Calculated properties

When the reaction Cu(dmap)2 → C10H23CuN2O2* + H* (by C-H scission, with the H going to the surface's N; Cu(dmap)2 = bis(1-dimethylamino-2-propoxo)copper) on bare TiN(100) surface (1.78 nm² cell) is calculated with rev-vdW-DF2//r²SCAN+rVV10 (remark: not checked against measurements), the reaction energy from the separated reactants to the adsorbed products is -2.67 eV.
When the reaction O-H* + Ru(EtCp)2 → O-Ru(EtCp)* + EtCpH (Ru(EtCp)2 = bis(ethylcyclopentadienyl)ruthenium) at a full inhibitor layer of phenol (bound by phenol + OH* → C6H5O* + H2O; 4.1 per nm²), less one molecule per cell, on a-SiO2 (4.1 OH/nm²) (1.45 nm² cell, gas at 10 Pa) is calculated with transition-state theory on optB88-vdW//r²SCAN+rVV10 (remark: not checked against measurements; from a constrained structure, not a true saddle; one patch of a glass that a learned potential made; the slab has a lower form; with estimated vibrations), the log k (base 10, k in s⁻¹) for the surface reaction from the adsorbed state at 250 °C is -46.6.
When MoCl5 adsorbed on a full inhibitor layer of (dimethylamino)trimethylsilane (bound by SiMe3(NMe2) → SiC3H9* + C2H6N*; 1.2 per nm²), less one molecule per cell, on W(110), with half a layer of O in threefold hollows (2×1) (1.70 nm² cell, gas at 10 Pa) is calculated with transition-state theory on rev-vdW-DF2//r²SCAN+rVV10 (remark: not checked against measurements; with estimated vibrations), the common logarithm of the fraction of sites occupied by the intact molecule at equilibrium at 400 °C, disregarding reactions is 0.0.
We ran transition-state theory on ωB97M-V//r²SCAN+rVV10 on ZrCl4 adsorbed on a full inhibitor layer of aniline (bound by aniline + OH* → C6H6N* + H2O; 4.2 per nm²) on a-HfO2 (6.7 OH/nm²) (1.19 nm² cell) (remark: not checked against measurements; one patch of a glass that a learned potential made; with estimated vibrations) and found that its E_a(molecular desorption, 250 °C) in the Arrhenius rate law is 0.73 eV, its log10(k_des/s⁻¹) for molecular desorption at 150 °C is 10.1, its log10(k_des/s⁻¹) for molecular desorption at 250 °C is 11.8 and its log10(k_des/s⁻¹) for molecular desorption at 350 °C is 12.9.